Br on O's site in monoclinic HfO2 (space group P21/c) (charge 0, spin 1/2, on the O site with 3 Hf at a mean 2.08 Å, about C1 symmetry, nucleus: Hf with 6 O at 2.08 to 2.24 Å and 1 Br at 2.49 Å, with the most spin) was studied in DD-PBE0 on HSE06 geometries (remark: hardly checked against measurements for such a metal; the orbital term is left out, and may be large; the isotropic part lacks core polarization), where its Hf-177 isotropic HFCC equals -22.5 MHz and its ¹⁷⁷Hf anisotropic hyperfine parameter b (A∥ = a + 2b) equals -7.43 MHz.